Simulation summary

DFT-PBEsol run on carbon (Fd-3m) finished: static k value = 6; vs measured: static permittivity 5.7 (diamond, dc)
PBE+D3(BJ) run on ScTaCl8 (P2), -1% biaxial strain in the (001) plane finished: lattice parameter a = 6.069 Å, ρ_calc = 3.226 g/cm3, ⟨dNN⟩ = 2.340 Å, distance from chlorine to the closest atom in its first coordination shell = 2.258 Å, maximum distance from Cl to its first-shell neighbors = 2.535 Å, ε⊥ (normal to the (001) plane) = 0.403 %